First-principles data

Compound & Case & Method & Remark & Result \\
\hline
indium zinc oxide (amorphous, 5 In per 1 Zn) & In atom (bonded to 5 O; to 6 O without the defect; 3.69 Å from the defect) at interstitial H (charge -1; as H on metal; nearest metals In at 1.7 Å, In at 1.8 Å, In at 2.7 Å, Zn at 3.4 Å and Zn at 3.6 Å) & HSE06 on r2SCAN geometries & such values missed their lab check, which had only other elements; a learned potential made the glass; usually not the lowest form at this charge & ¹¹⁵In NQCC (C_Q) 318 MHz \\
amorphous InGaZnO_x (In/Ga/Zn molar ratio 3/1/1) & In atom (bonded to 6 O; 3.75 Å from the defect) at interstitial H (charge -1; as H on metal; nearest metals Zn at 1.9 Å, In at 1.9 Å, In at 2.1 Å, In at 3.1 Å and In at 3.2 Å) & HSE06 on r2SCAN geometries & such values missed their lab check, which had only other elements; a learned potential made the glass; usually not the lowest form at this charge; includes a lasting rearrangement of the glass & ¹¹⁵In NQCC (C_Q) 243 MHz \\
indium gallium oxide (amorphous, 2 In per 1 Ga) & In atom (bonded to 5 O; to 6 O without the defect; 2.58 Å from the defect) at an O vacancy holding one H (charge -1; as H on metal; the missing O was bonded to 4 In; nearest metals In at 2.0 Å, In at 2.2 Å, In at 2.4 Å, In at 2.6 Å and Ga at 3.4 Å) & r²SCAN & such values missed their lab check, which had only other elements; a learned potential made the glass; it may ionize in a larger cell; metals trap two of the electrons, and in HSE06 such forms are almost never as stable as charge +1; includes a lasting rearrangement of the glass & ¹¹⁵In NQCC (C_Q) 335 MHz; quadrupolar asymmetry 0.50 \\
indium zinc oxide (amorphous, 2 In per 1 Zn) & In atom (bonded to 5 O; 3.56 Å from the defect) at interstitial H (charge +1; as a hydroxyl; nearest metals In at 2.6 Å, In at 2.6 Å, In at 2.6 Å, In at 2.7 Å and Zn at 2.8 Å) & LAK on r2SCAN geometries & such values missed their lab check, which had only other elements; a learned potential made the glass; includes a lasting rearrangement of the glass & ¹¹⁵In NQCC (C_Q) 168 MHz \\
amorphous InGaZnO_x (In/Ga/Zn molar ratio 2/3/1) & In atom (bonded to 4 O at 2.05 to 2.14 Å), defect-free, quenched sample 3 & r²SCAN & such values missed their lab check, which had only other elements; a learned potential made the glass; the sign means little, as η is near 1 & ¹¹⁵In NQCC (C_Q) -264 MHz; quadrupolar asymmetry 0.96 \\
amorphous In-Ga oxide (In:Ga = 3:1) & In atom (bonded to 5 O; to 6 O without the defect; 2.61 Å from the defect) at an O vacancy (charge +2; the missing O was bonded to 2 In and 2 Ga; nearest metals Ga at 2.3 Å, In at 2.3 Å, Ga at 2.4 Å, In at 2.6 Å and Ga at 3.4 Å) & LAK on r2SCAN geometries & such values missed their lab check, which had only other elements; a learned potential made the glass; includes a lasting rearrangement of the glass & ¹¹⁵In NQCC (C_Q) -234 MHz \\
amorphous InGaZnO_x (In/Ga/Zn molar ratio 4/1/1) & In atom (bonded to 6 O; 2.97 Å from the defect) (the lower in coupling of 2 such) at interstitial H (charge -1; as a hydroxyl; nearest metals Zn at 2.4 Å, In at 2.5 Å, Zn at 2.7 Å, In at 2.8 Å and In at 3.0 Å) & r²SCAN & such values missed their lab check, which had only other elements; a learned potential made the glass; it may ionize in a larger cell; metals trap two of the electrons, and in HSE06 such forms are almost never as stable as charge +1 & ¹¹⁵In NQCC (C_Q) -154 MHz; quadrupolar asymmetry 0.41 \\
amorphous In2O3 & In atom (bonded to 6 O at 2.09 to 2.39 Å), defect-free, quenched sample 5 & r²SCAN & such values missed their lab check, which had only other elements; a learned potential made the glass & ¹¹⁵In NQCC (C_Q) -193 MHz; quadrupolar asymmetry 0.83 \\
amorphous InGaZnO4 & In atom (bonded to 5 O; to 6 O without the defect; 2.05 Å from the defect) at an O vacancy holding one H (charge -1; as H on metal; the missing O was bonded to 3 In and 1 Zn; nearest metals In at 2.1 Å, In at 2.1 Å, In at 2.4 Å, Zn at 2.4 Å and Zn at 3.0 Å) & r²SCAN & such values missed their lab check, which had only other elements; a learned potential made the glass; it may ionize in a larger cell; metals trap two of the electrons, and in HSE06 such forms are almost never as stable as charge +1 & ¹¹⁵In NQCC (C_Q) 188 MHz; quadrupolar asymmetry 0.14 \\
amorphous InGaZnO_x (In/Ga/Zn molar ratio 2/1/2) & In atom (bonded to 4 O and 1 H; to 5 O without the defect; 1.82 Å from the defect) at an O vacancy with one H 2.2 Å away (charge -1; as H on metal; the missing O was bonded to 2 In and 1 Zn; the metals nearest to the vacant site are Zn at 1.7 Å, In at 2.0 Å, In at 2.4 Å, Zn at 2.9 Å and Ga at 3.5 Å) & HSE06 on r2SCAN geometries & such values missed their lab check, which had only other elements; a learned potential made the glass; metals trap two of the electrons, and in HSE06 such forms are almost never as stable as charge +1 & ¹¹⁵In NQCC (C_Q) 281 MHz \\
amorphous In-Ga-Zn oxide (In:Ga:Zn = 3:2:1) & In atom (bonded to 5 O at 2.06 to 2.27 Å), defect-free, quenched sample 8 & r²SCAN & such values missed their lab check, which had only other elements; a learned potential made the glass & ¹¹⁵In NQCC (C_Q) 378 MHz; quadrupolar asymmetry 0.54 \\
amorphous InGaZnO_x (In/Ga/Zn molar ratio 2/1/3) & In atom (neighbours O at 2.01, 2.09, 2.09 and 2.11 Å; nearest metal In at 3.11 Å; 2.25 Å from the defect) at an O vacancy (charge +2; the missing O was bonded to 2 In and 2 Zn; nearest metals Zn at 2.1 Å, In at 2.3 Å, In at 2.3 Å, Zn at 2.4 Å and Zn at 3.5 Å) & LAK on r2SCAN geometries & such values missed their lab check, which had only other elements; a learned potential made the glass & ¹¹⁵In NQCC (C_Q) 338 MHz; quadrupolar asymmetry 0.76 \\
amorphous In-Ga-Zn oxide (In:Ga:Zn = 10:1:1) & In atom (with a share of the trapped electrons; neighbours O at 2.09, 2.19 and 2.26 Å; nearest metal Ga at 2.71 Å; 2.02 Å from the defect) at an O vacancy holding one H (charge -1; as H on metal; the missing O was bonded to 4 In; nearest metals In at 2.0 Å, In at 2.5 Å, In at 2.5 Å, Ga at 2.7 Å and In at 3.2 Å) & HSE06 on r2SCAN geometries & such values missed their lab check, which had only other elements; a learned potential made the glass; it may ionize in a larger cell; metals trap two of the electrons, and in HSE06 such forms are almost never as stable as charge +1; includes a lasting rearrangement of the glass & ¹¹⁵In NQCC (C_Q) -333 MHz; quadrupolar asymmetry 0.62 \\
amorphous In-Ga oxide (In:Ga = 1:1) & In atom (bonded to 6 O; 2.66 Å from the defect) at interstitial H (charge +1; as a hydroxyl; nearest metals In at 2.5 Å, In at 2.6 Å, In at 2.7 Å, Ga at 2.8 Å and Ga at 2.8 Å) & r²SCAN & such values missed their lab check, which had only other elements; a learned potential made the glass; includes a lasting rearrangement of the glass & ¹¹⁵In NQCC (C_Q) -149 MHz; quadrupolar asymmetry 0.87 \\
amorphous InGaZnO_x (In/Ga/Zn molar ratio 5/1/3) & In atom (bonded to 6 O; to 5 O without the defect; 3.19 Å from the defect) at an O vacancy holding one H (charge -1; as H on metal; the missing O was bonded to 2 In and 2 Zn; nearest metals In at 1.6 Å, In at 2.0 Å, Zn at 2.1 Å, Zn at 3.2 Å and Zn at 3.5 Å) & HSE06 on r2SCAN geometries & such values missed their lab check, which had only other elements; a learned potential made the glass; metals trap two of the electrons, and in HSE06 such forms are almost never as stable as charge +1 & ¹¹⁵In NQCC (C_Q) -224 MHz \\